Computed values

With r²SCAN+SOC, we obtain for cubic RhAgRb2Cl6 in Fm-3m a valence spin splitting of 0.00 meV, a valence spin splitting coefficient α of 0.00 eV Å, a conduction spin splitting of 0.00 meV and a conduction spin splitting coefficient α of 0.00 eV Å.
With r²SCAN+SOC, we obtain for orthorhombic Cu2Cs3Cl5 in Pnma a valence spin splitting of 0.00 meV, a valence spin splitting coefficient α of 0.00 eV Å, a conduction spin splitting of 0.00 meV and a conduction spin splitting coefficient α of 0.00 eV Å.
With r²SCAN+SOC, we obtain for La2SiO4Se in Pbcm a valence spin splitting of 0.00 meV, a valence spin splitting coefficient α of 0.00 eV Å, a conduction spin splitting of 0.00 meV and a conduction spin splitting coefficient α of 0.00 eV Å.
Calculations on monoclinic PtAcCsO3 in C2/m with r²SCAN+SOC yield a valence spin splitting of 0.00 meV, a valence spin splitting coefficient α of 0.00 eV Å, a conduction spin splitting of 0.00 meV and a conduction spin splitting coefficient α of 0.00 eV Å.
Calculations on tetragonal PdFr3F5 in P4/mbm with r²SCAN+SOC yield a valence spin splitting of 0.00 meV, a valence spin splitting coefficient α of 0.00 eV Å, a conduction spin splitting of 0.00 meV and a conduction spin splitting coefficient α of 0.00 eV Å.
Calculations on tetragonal CeCs2Br2Cl4 in I4/mmm with r²SCAN+SOC yield a valence spin splitting of 0.00 meV, a valence spin splitting coefficient α of 0.00 eV Å, a conduction spin splitting of 0.00 meV and a conduction spin splitting coefficient α of 0.00 eV Å.
With r²SCAN+SOC, we obtain for cubic GaIrTiMg in F-43m a valence spin splitting of 0.00 meV, a valence spin splitting coefficient α of 0.06 eV Å and a conduction spin splitting of 50 meV.
Calculations on orthorhombic GeO2 in Pbcn with r²SCAN+SOC yield a valence spin splitting of 0.00 meV, a valence spin splitting coefficient α of 0.00 eV Å, a conduction spin splitting of 0.00 meV and a conduction spin splitting coefficient α of 0.00 eV Å.